DFT results

Task: estimate the GGA-PBEsol result for a neutral vacancy on the Ce sublattice (17-fold site) in B6 Ce5 Fe2 [R-3m] (52 atoms per supercell) (remark: doubtful: this method may have relaxed the cell to another structure than the given one).
Answer: DOS within ~0.4 eV of EF 1.179 states/eV per atom